Calculated properties

LAK on r2SCAN geometries predicts that a Ga atom (neighbours O at 1.86, 1.91, 1.91 and 1.92 Å; nearest metal Ga at 2.82 Å; 1.78 Å from the defect) at an O vacancy holding one H (charge 0; as H on metal; the missing O was bonded to 3 Ga; nearest metals Ga at 1.4 Å, Ga at 1.8 Å, Ga at 2.6 Å, Ga at 3.4 Å and Ga at 3.5 Å) in amorphous Ga2O3 (remark: not checked against measurements; a learned potential made the glass; the isotropic part lacks core polarization; this form is never the stable one in HSE06) has an a$_{iso}$ for ⁶⁹Ga of 314 MHz, a principal hyperfine parameter A$_{ii}$(⁶⁹Ga), smallest by absolute value of 282 MHz, a ⁶⁹Ga hyperfine coupling A$_{yy}$ (intermediate-magnitude principal value) of 287 MHz and a largest-magnitude principal component of the gallium-69 hyperfine interaction of 374 MHz. LAK on r2SCAN geometries predicts that a Ga atom (neighbours O at 1.81, 1.84, 1.86 and 1.89 Å; nearest metal Ga at 3.01 Å; 3.99 Å from the defect) at an O vacancy (charge +1; the missing O was bonded to 3 Ga; nearest metals Ga at 1.7 Å, Ga at 1.9 Å, Ga at 2.6 Å, Ga at 3.4 Å and Zn at 3.4 Å) in amorphous In-Ga-Zn oxide (In:Ga:Zn = 1:2:1) (remark: not checked against measurements; a learned potential made the glass; the isotropic part lacks core polarization; this form is never the stable one in HSE06) has an a$_{iso}$ for ⁶⁹Ga of -18.9 MHz, a principal hyperfine parameter A$_{ii}$(⁶⁹Ga), smallest by absolute value of -18.2 MHz, a ⁶⁹Ga hyperfine coupling A$_{yy}$ (intermediate-magnitude principal value) of -19.1 MHz and a largest-magnitude principal component of the gallium-69 hyperfine interaction of -19.5 MHz. HSE06 on r2SCAN geometries gives a Ga atom (neighbours O at 1.83, 1.87, 1.89 and 1.91 Å; nearest metal Ga at 3.08 Å; 4.4 Å from the defect) at an O vacancy holding one H (charge 0; as H on metal; the missing O was bonded to 1 Ga and 3 Zn; nearest metals Zn at 1.7 Å, Zn at 2.0 Å, Ga at 2.2 Å, Zn at 2.7 Å and Ga at 3.3 Å) in amorphous gallium zinc oxide with an atomic Ga:Zn ratio of 1:1 (remark: not checked against measurements; a learned potential made the glass; this method's Ga and In couplings were 30 to 70% too small in two measured radicals; the isotropic part lacks core polarization; this form is never the stable one in HSE06) an a$_{iso}$ for ⁶⁹Ga of 26.5 MHz, a principal hyperfine parameter A$_{ii}$(⁶⁹Ga), smallest by absolute value of 25.6 MHz, a ⁶⁹Ga hyperfine coupling A$_{yy}$ (intermediate-magnitude principal value) of 25.9 MHz and a largest-magnitude principal component of the gallium-69 hyperfine interaction of 27.9 MHz. DFT-r2SCAN predicts that a Ga atom (neighbours O at 1.79, 1.84, 1.86 and 1.94 Å; nearest metal Ga at 2.83 Å; 4.41 Å from the defect) at an O vacancy (charge +1; the missing O was bonded to 2 In and 2 Ga; nearest metals Ga at 1.7 Å, In at 2.0 Å, In at 2.4 Å, Ga at 2.5 Å and Ga at 3.4 Å) in amorphous indium gallium oxide with an atomic In:Ga ratio of 1:2 (remark: not checked against measurements; a learned potential made the glass; this method's Ga and In couplings were 30 to 70% too small in two measured radicals; the isotropic part lacks core polarization; this form is never the stable one in HSE06) has an a$_{iso}$ for ⁶⁹Ga of 56.3 MHz, a principal hyperfine parameter A$_{ii}$(⁶⁹Ga), smallest by absolute value of 53.9 MHz, a ⁶⁹Ga hyperfine coupling A$_{yy}$ (intermediate-magnitude principal value) of 54.0 MHz and a largest-magnitude principal component of the gallium-69 hyperfine interaction of 60.9 MHz. DFT-r2SCAN gives the metal with the most spin at an O vacancy (charge +1) in amorphous InGaZnO$_4$ with a low mass density of 5.53 g cm⁻³ (remark: not checked against measurements; a learned potential made the glass; this method's Ga and In couplings were 30 to 70% too small in two measured radicals; the isotropic part lacks core polarization; such forms are almost never the stable ones; some sites may ionize in a larger cell) an isotropic ⁶⁹Ga hyperfine coupling (mean over 15 sites where that is Ga) of 1480 MHz, an isotropic ⁶⁹Ga hyperfine coupling (lowest of 15 sites where that is Ga) of 814 MHz, an isotropic ⁶⁹Ga hyperfine coupling (highest of 15 sites where that is Ga) of 2850 MHz and a scatter (1σ) of the isotropic ⁶⁹Ga hyperfine coupling (over 15 sites where that is Ga) of 545 MHz. LAK on r2SCAN geometries predicts that a Ga atom (neighbours O at 1.82, 1.86 and 1.95 Å; nearest metal Ga at 2.79 Å; 1.83 Å from the defect) with the most spin in its sphere at an O vacancy (charge +1; the missing O was bonded to 3 Ga; nearest metals Ga at 1.8 Å, Ga at 2.2 Å, Ga at 2.2 Å, Ga at 2.7 Å and Ga at 3.4 Å) in amorphous indium gallium oxide with an atomic In:Ga ratio of 1:5 (remark: not checked against measurements; a learned potential made the glass; the isotropic part lacks core polarization; this form is never the stable one in HSE06) has an a$_{iso}$ for ⁶⁹Ga of 3293 MHz, a principal hyperfine parameter A$_{ii}$(⁶⁹Ga), smallest by absolute value of 3213 MHz, a ⁶⁹Ga hyperfine coupling A$_{yy}$ (intermediate-magnitude principal value) of 3216 MHz and a largest-magnitude principal component of the gallium-69 hyperfine interaction of 3450 MHz. HSE06 on r2SCAN geometries gives a Ga atom (neighbours O at 1.82, 1.92 and 1.96 Å; nearest metal Zn at 3.07 Å; 1.81 Å from the defect) with the most spin in its sphere at an O vacancy holding one H (charge 0; as H on metal; the missing O was bonded to 1 In, 1 Ga and 1 Zn; nearest metals Zn at 1.8 Å, Ga at 1.8 Å, In at 2.5 Å, Ga at 3.1 Å and Zn at 3.2 Å) in amorphous 1:3:2 indium-gallium-zinc oxide (remark: not checked against measurements; a learned potential made the glass; this method's Ga and In couplings were 30 to 70% too small in two measured radicals; the isotropic part lacks core polarization; this form is never the stable one in HSE06) an a$_{iso}$ for ⁶⁹Ga of 2872 MHz, a principal hyperfine parameter A$_{ii}$(⁶⁹Ga), smallest by absolute value of 2798 MHz, a ⁶⁹Ga hyperfine coupling A$_{yy}$ (intermediate-magnitude principal value) of 2799 MHz and a largest-magnitude principal component of the gallium-69 hyperfine interaction of 3018 MHz. DFT-r2SCAN gives a Ga atom (neighbours O at 1.81, 1.84, 1.89 and 1.95 Å; nearest metal Zn at 2.79 Å; 4.02 Å from the defect) at an O vacancy holding one H (charge 0; as H on metal; the missing O was bonded to 1 Ga and 2 Zn; nearest metals Ga at 1.8 Å, Zn at 1.9 Å, Zn at 2.1 Å, Zn at 3.0 Å and Ga at 3.4 Å) in amorphous gallium zinc oxide with an atomic Ga:Zn ratio of 1:2 (remark: not checked against measurements; a learned potential made the glass; this method's Ga and In couplings were 30 to 70% too small in two measured radicals; the isotropic part lacks core polarization; this form is never the stable one in HSE06) an a$_{iso}$ for ⁶⁹Ga of -25.8 MHz, a principal hyperfine parameter A$_{ii}$(⁶⁹Ga), smallest by absolute value of -24.7 MHz, a ⁶⁹Ga hyperfine coupling A$_{yy}$ (intermediate-magnitude principal value) of -25.8 MHz and a largest-magnitude principal component of the gallium-69 hyperfine interaction of -26.9 MHz. DFT-r2SCAN predicts that a Ga atom (neighbours O at 1.82, 1.85, 1.93 and 2.12 Å; nearest metal Ga at 2.78 Å; 1.74 Å from the defect) with the most spin in its sphere at an O vacancy (charge +1; the missing O was bonded to 2 Ga and 1 Zn; nearest metals Ga at 1.6 Å, Ga at 1.7 Å, Zn at 2.2 Å, Ga at 2.9 Å and Ga at 3.2 Å) in amorphous gallium zinc oxide with an atomic Ga:Zn ratio of 5:1 (remark: not checked against measurements; a learned potential made the glass; this method's Ga and In couplings were 30 to 70% too small in two measured radicals; the isotropic part lacks core polarization; this form is never the stable one in HSE06) has an a$_{iso}$ for ⁶⁹Ga of 1237 MHz, a principal hyperfine parameter A$_{ii}$(⁶⁹Ga), smallest by absolute value of 1194 MHz, a ⁶⁹Ga hyperfine coupling A$_{yy}$ (intermediate-magnitude principal value) of 1198 MHz and a largest-magnitude principal component of the gallium-69 hyperfine interaction of 1318 MHz. LAK on r2SCAN geometries gives a Ga atom (neighbours O at 1.79, 1.82, 1.86 and 1.88 Å; nearest metal Ga at 3.10 Å; 4.55 Å from the defect) at an O vacancy (charge +1; the missing O was bonded to 2 Ga and 2 Zn; nearest metals Ga at 1.8 Å, Zn at 2.1 Å, Ga at 2.4 Å, Zn at 2.5 Å and Ga at 3.4 Å) in amorphous gallium zinc oxide with an atomic Ga:Zn ratio of 2:1 (remark: not checked against measurements; a learned potential made the glass; the isotropic part lacks core polarization; this form is never the stable one in HSE06) an a$_{iso}$ for ⁶⁹Ga of 60.9 MHz, a principal hyperfine parameter A$_{ii}$(⁶⁹Ga), smallest by absolute value of 57.7 MHz, a ⁶⁹Ga hyperfine coupling A$_{yy}$ (intermediate-magnitude principal value) of 58.0 MHz and a largest-magnitude principal component of the gallium-69 hyperfine interaction of 67.1 MHz. HSE06 on r2SCAN geometries gives a Ga atom (neighbours O at 1.79, 1.85 and 1.86 Å; nearest metal In at 2.93 Å; 1.66 Å from the defect) with the most spin in its sphere at an O vacancy (charge +1; the missing O was bonded to 2 In and 1 Ga; nearest metals Ga at 1.7 Å, In at 1.9 Å, In at 2.7 Å, Ga at 3.1 Å and Ga at 3.3 Å) in amorphous indium gallium oxide with an atomic In:Ga ratio of 1:1 (remark: not checked against measurements; a learned potential made the glass; this method's Ga and In couplings were 30 to 70% too small in two measured radicals; the isotropic part lacks core polarization; this form is never the stable one in HSE06) an a$_{iso}$ for ⁶⁹Ga of 1179 MHz, a principal hyperfine parameter A$_{ii}$(⁶⁹Ga), smallest by absolute value of 1116 MHz, a ⁶⁹Ga hyperfine coupling A$_{yy}$ (intermediate-magnitude principal value) of 1119 MHz and a largest-magnitude principal component of the gallium-69 hyperfine interaction of 1302 MHz. HSE06 on r2SCAN geometries gives a Ga atom (neighbours O at 1.81, 1.88, 1.90 and 1.95 Å; nearest metal Ga at 2.75 Å; 2.08 Å from the defect) at an O vacancy (charge +1; the missing O was bonded to 3 Ga; nearest metals Ga at 1.7 Å, Ga at 2.0 Å, Ga at 2.1 Å, Ga at 2.8 Å and Ga at 3.4 Å) in amorphous 1:4:1 indium-gallium-zinc oxide (remark: not checked against measurements; a learned potential made the glass; this method's Ga and In couplings were 30 to 70% too small in two measured radicals; the isotropic part lacks core polarization; this form is never the stable one in HSE06) an a$_{iso}$ for ⁶⁹Ga of 75.3 MHz, a principal hyperfine parameter A$_{ii}$(⁶⁹Ga), smallest by absolute value of 67.6 MHz, a ⁶⁹Ga hyperfine coupling A$_{yy}$ (intermediate-magnitude principal value) of 69.6 MHz and a largest-magnitude principal component of the gallium-69 hyperfine interaction of 88.8 MHz. DFT-r2SCAN predicts that a Ga atom (neighbours O at 1.88, 1.88 and 1.88 Å; nearest metal Ga at 3.01 Å; 2.19 Å from the defect) with the most spin in its sphere at an O vacancy (charge +1; the missing O was bonded to 2 Ga and 1 Zn; nearest metals Ga at 1.8 Å, Zn at 2.1 Å, Ga at 2.2 Å, Zn at 2.8 Å and Ga at 3.2 Å) in amorphous 2:3:1 indium-gallium-zinc oxide (remark: not checked against measurements; a learned potential made the glass; it may ionize in a larger cell; this method's Ga and In couplings were 30 to 70% too small in two measured radicals; the isotropic part lacks core polarization; this form is never the stable one in HSE06) has an a$_{iso}$ for ⁶⁹Ga of 2655 MHz, a principal hyperfine parameter A$_{ii}$(⁶⁹Ga), smallest by absolute value of 2595 MHz, a ⁶⁹Ga hyperfine coupling A$_{yy}$ (intermediate-magnitude principal value) of 2597 MHz and a largest-magnitude principal component of the gallium-69 hyperfine interaction of 2772 MHz. HSE06 on r2SCAN geometries predicts that a Ga atom (neighbours O at 1.83, 1.84 and 1.90 Å; nearest metal Zn at 2.72 Å; 1.83 Å from the defect) with the most spin in its sphere at an O vacancy (charge +1; the missing O was bonded to 1 Ga and 3 Zn; nearest metals Ga at 1.8 Å, Zn at 2.3 Å, Zn at 2.3 Å, Zn at 2.4 Å and Zn at 3.5 Å) in amorphous Ga-Zn oxide (Ga:Zn = 1:5) (remark: not checked against measurements; a learned potential made the glass; this method's Ga and In couplings were 30 to 70% too small in two measured radicals; the isotropic part lacks core polarization; this form is never the stable one in HSE06) has an a$_{iso}$ for ⁶⁹Ga of 1726 MHz, a principal hyperfine parameter A$_{ii}$(⁶⁹Ga), smallest by absolute value of 1656 MHz, a ⁶⁹Ga hyperfine coupling A$_{yy}$ (intermediate-magnitude principal value) of 1658 MHz and a largest-magnitude principal component of the gallium-69 hyperfine interaction of 1865 MHz. DFT-r2SCAN predicts that a Ga atom (neighbours O at 1.85, 1.87 and 1.88 Å; nearest metal In at 3.25 Å; 1.88 Å from the defect) with the most spin in its sphere at an O vacancy (charge +1; the missing O was bonded to 2 In and 1 Ga; nearest metals Ga at 1.9 Å, In at 2.2 Å, In at 2.6 Å, In at 3.5 Å and In at 3.7 Å) in amorphous 3:1:1 indium-gallium-zinc oxide (remark: not checked against measurements; a learned potential made the glass; it may ionize in a larger cell; this method's Ga and In couplings were 30 to 70% too small in two measured radicals; the isotropic part lacks core polarization; this form is never the stable one in HSE06) has an a$_{iso}$ for ⁶⁹Ga of 2261 MHz, a principal hyperfine parameter A$_{ii}$(⁶⁹Ga), smallest by absolute value of 2211 MHz, a ⁶⁹Ga hyperfine coupling A$_{yy}$ (intermediate-magnitude principal value) of 2213 MHz and a largest-magnitude principal component of the gallium-69 hyperfine interaction of 2358 MHz.